HSE06 on r²SCAN geometries run on a-InGaZnO4 (low density, 4.75 g/cc), O atom (bonded to 2 In and 1 Ga; 3.41 Å from the defect) at an O vacancy holding two H (charge 0; as two H on metals; the missing O was bonded to 1 Ga and 2 Zn; nearest metals Ga at 1.8 Å, Zn at 2.0 Å, Zn at 2.8 Å, In at 2.9 Å and Ga at 3.7 Å) (remark: such values missed their lab check; a learned potential made the glass; the sign means little, as η is near 1) finished: nuclear quadrupole coupling constant C_Q of ¹⁷O = -4.19 MHz